Computed values

ordered CuGe<sub>2</sub>Sb<sub>0.5</sub>As<sub>2.5</sub> in Cm | PET-OMat-S (machine-learned potential) | mean atomic volume 24 Å^3/atom
CaMgIn4O8 in Pm | DFT-PBEsol | enthalpy of formation -1.9 eV atom⁻¹
Ba<sub>3</sub>GeO<sub>3</sub>S<sub>2</sub> in R3m | hybrid DFT (HSE06) | calculated band gap 3.9 eV
GeHfO<sub>8</sub>Zr<sub>2</sub> in C2/m | PET-OMAD-S (machine-learned potential) | B<sub>0</sub> 206 GPa
ordered Ta<sub>0.5</sub>Nb<sub>0.5</sub>Pt<sub>4</sub> in P4/m | hybrid DFT (HSE06) | electronic density of states near the Fermi level (within about 0.4 eV) 0.723 states/eV per atom | Hill shear modulus 92.37 GPa | Young's modulus (Voigt–Reuss–Hill average) 249.2 GPa | highest zone-center phonon frequency of the computed cell 187.8 cm⁻¹ | excess enthalpy over a mechanical mixture of I4/m TaPt<sub>4</sub> and I4/m NbPt<sub>4</sub> -0.408 meV/atom | VRH Poisson's ratio 0.349
Sr2SeTe in P4/mmm | DFT-PBEsol | mean atomic volume 33 Å^3/atom
Ca<sub>3</sub>Nb<sub>2</sub>O<sub>8</sub> in C2/m | DFT (r2SCAN) | mean atomic volume 15 Å^3/atom
GaN<sub>3</sub>Zr<sub>4</sub> in Pm-3m | MACE-MPA-0 (machine-learned potential) | Hill shear modulus 111.7 GPa | Young's modulus (Voigt–Reuss–Hill average) 277.1 GPa | elastic stiffness coefficient c<sub>11</sub> 393.4 GPa | elastic stiffness coefficient c<sub>12</sub> 70.79 GPa | elastic stiffness coefficient c<sub>44</sub> 86.97 GPa | VRH Poisson's ratio 0.241
Na2HOCl in P21/m | DFT-PBEsol (remark: doubtful) | directionally averaged hole effective mass (harmonic mean) 2.047 m_e
Ga<sub>3</sub>Ir<sub>3</sub>LiMg<sub>2</sub>Ni<sub>3</sub> in Imm2 | DFT-PBEsol | electronic density of states near the Fermi level (within about 0.4 eV) 0.338 states/eV per atom | Hill shear modulus 66.49 GPa | Young's modulus (Voigt–Reuss–Hill average) 176.4 GPa | highest zone-center phonon frequency of the computed cell 471.9 cm⁻¹ | excess enthalpy over a mechanical mixture of F-43m MgIrNiGa and F-43m LiIrNiGa -4.394 meV/atom | VRH Poisson's ratio 0.327
TiZrSnS6 in Cm, +1.6% biaxial strain in the (001) plane | MACE-MPA-0+D3(BJ) (machine-learned potential) | energy relative to the unstrained structure 3.417 meV/atom | average in-plane stress (σ<sub>xx</sub> + σ<sub>yy</sub>)/2 (tensile > 0) 1.565 GPa
ordered Mg<sub>0.25</sub>Zn<sub>0.75</sub>O in P3m1, under uniaxial strain of +2.25% in the [0001] direction | DFT (r2SCAN) | strain averaged over the two transverse directions -0.742 %
AuAlS2 in C2/c, +0.75% biaxial strain in the (001) plane | PBEsol+D3 | energy relative to the unstrained structure 0.844 meV/atom | average in-plane stress (σ<sub>xx</sub> + σ<sub>yy</sub>)/2 (tensile > 0) 1.063 GPa
WS2 in R-3m | HSE06+D3(BJ) | electronic density of states near the Fermi level (within about 0.4 eV) 0.269 states/eV per atom | highest zone-center phonon frequency of the computed cell 409.9 cm⁻¹
ordered KLi<sub>2</sub>P<sub>0.5</sub>Sb<sub>0.5</sub> in Pmm2 | QSGW | calculated smallest valence-to-conduction band gap at the same k-point 2.135 eV
Y4N3 in I4/mmm | DFT-PBEsol | enthalpy of formation -1.6 eV atom⁻¹
ordered ZnTe<sub>0.5</sub>Se<sub>0.5</sub> in P-4m2 | DFT-PBEsol | orientation-averaged phonon thermal conductivity at 300 K 12.99 W m⁻¹ K⁻¹ | κ<sub>ph</sub>(300 K) perpendicular to the c axis 13.09 W m⁻¹ K⁻¹ | lattice contribution to the c-axis thermal conductivity at 300 K 12.80 W m⁻¹ K⁻¹ | lattice thermal conductivity (κ<sub>xx</sub> + κ<sub>yy</sub> + κ<sub>zz</sub>)/3 at 300 K with one isotope per element 13.48 W m⁻¹ K⁻¹
MoV in Cmm2 | DFT-PBEsol | electronic density of states near the Fermi level (within about 0.2 eV) 0.819 states/eV per atom | unscreened plasma energy averaged over polarisation directions 6.922 eV | (ρλ)_avg over directions 6.452 10⁻¹⁶ Ω m²
GeZr in Cmcm | DFT-PBEsol | mean atomic volume 18 Å^3/atom
ordered Mg<sub>0.25</sub>Cd<sub>0.75</sub>B<sub>2</sub> in P6/mmm | DFT (r2SCAN) | electronic density of states near the Fermi level (within about 0.4 eV) 0.203 states/eV per atom | excess enthalpy over a mechanical mixture of P6/mmm MgB<sub>2</sub> and P6/mmm CdB<sub>2</sub> 12.03 meV/atom
ordered Hf<sub>0.5</sub>Ti<sub>0.5</sub>Ge<sub>2</sub> in Amm2, (001) biaxial strain, ε = -1.2% | PET-OMat-S (machine-learned potential) | energy relative to the unstrained structure 3.082 meV/atom | average in-plane stress (σ<sub>xx</sub> + σ<sub>yy</sub>)/2 (tensile > 0) -2.428 GPa
O<sub>3</sub>W in P-42<sub>1</sub>m, ε<sub>biax</sub> = -2.25% in the (100) plane, all other strains zero | TM (remark: doubtful: the cells may differ in a second way, such as a distortion that only some of them made, so their differences needn't come from the stated change) | energy relative to the unstrained structure 8.971 meV/atom
ordered ZnS<sub>0.25</sub>Se<sub>0.75</sub> in I-42m, under uniaxial strain of +1% in the [001] direction | DFT (r2SCAN) | unit-cell parameter a 5.576 Å | unit cell dimension c 11.30 Å | volumetric mass density 5.016 g/cm3 | mean nearest-neighbour (NN) spacing 2.388 Å | minimum first-shell distance around Se 2.447 Å | longest Se–neighbour distance in the first coordination sphere 2.458 Å
Pt<sub>3</sub>S<sub>8</sub> in R-3 | vdW-DF2 | enthalpy of formation -0.4 eV atom⁻¹